- 2×2 Ga adatom structure of clean GaN(0001), reaction Al(CH3)3(g) → Al(CH3)2* + CH3* (dissociative adsorption; Al(CH3)2 goes to the Ga rest atom and CH3 to the Ga adatom) at an adatom and the nearest rest atom (bare Ga and bare Ga), 1.05 nm² cell: r2SCAN+rVV10 Al-Ga distance in the product between the atoms that were meant to bond 3.00 Å